Crystal & System & Functional & Remark & Shortest bond from adsorbate Mg to surface Mo [Å] \\
\hline
MgCp2 adsorbed on bare Mo(110) & coverage 0.89 × 10¹⁴ cm⁻², molecular state & rev-vdW-DF2 & partly dissociated, with a bond stretched by over 18% & 2.80 \\